Q: What does r²SCAN give for non-crystalline Si0.49Ta0.45Y0.06OxNy (N/(N+O) = 0.06) (remark: a learned potential made the glass)?
A: The per-atom formation energy is -2.837 eV/atom.

Task: estimate the r2SCAN+D3 result for non-crystalline Ga8Ge26Se66 (remark: a learned potential made the glass).
Answer: per-atom formation energy -0.251 eV/atom

Task: estimate the r²SCAN result for non-crystalline Si0.78Ta0.16Al0.06OxNy (N/(N+O) = 0.34) (remark: a learned potential made the glass).
Answer: per-atom formation energy -2.188 eV/atom

Q: What does r2SCAN+D3 give for non-crystalline As13Ge18Sb23Se8.3Te37.7 (remark: a learned potential made the glass)?
A: The per-atom formation energy is 0.0143 eV/atom.

Task: estimate the r2SCAN+D3 result for amorphous Sb17Si13Se70 (remark: a learned potential made the glass).
Answer: per-atom formation energy -0.219 eV/atom

Task: estimate the r2SCAN+D3 result for non-crystalline As27Ge18Sb10Se8.1Te36.9 (remark: a learned potential made the glass).
Answer: per-atom formation energy 0.0384 eV/atom

Q: What does r²SCAN give for amorphous Si oxynitride with 31% N (remark: a learned potential made the glass)?
A: The per-atom formation energy is -2.226 eV/atom.

Q: What does r2SCAN+D3 give for non-crystalline As24Ge26Se50 (remark: a learned potential made the glass)?
A: The per-atom formation energy is -0.0906 eV/atom.

Task: estimate the r2SCAN+D3 result for non-crystalline As41S59 (remark: a learned potential made the glass).
Answer: per-atom formation energy -0.0655 eV/atom

Task: estimate the r²SCAN result for amorphous Si72Y17Sc11 oxynitride with 30% N (remark: a learned potential made the glass).
Answer: per-atom formation energy -2.512 eV/atom

Task: estimate the r2SCAN+D3 result for non-crystalline Ge19Se54.3Te26.7 (remark: a learned potential made the glass).
Answer: per-atom formation energy -0.0678 eV/atom

Q: What does r2SCAN+D3 give for non-crystalline Ge5S26.6Sb12Se56.4 (remark: a learned potential made the glass)?
A: The per-atom formation energy is -0.0176 eV/atom.